Simulation summary

trigonal barium mercury hafnium oxide (Ba₂₄HgHf₅O₃₆) (space group P3̄) by r²SCAN0 -> atomic volume 18.1 Å3/atom
hexagonal barium iron titanium oxide (Ba₃Fe₂TiO₉) (space group P6₃mc) by HSE06 -> atomic volume 12.9 Å3/atom
BaLaHfTaO4N2 (space group Cmc21) by r²SCAN+rVV10 -> magnetic moment per atom 0.00 Bohr magnetons per atom
NaCa3CoO6 (space group C2/c) by r2SCAN -> K0 98 GPa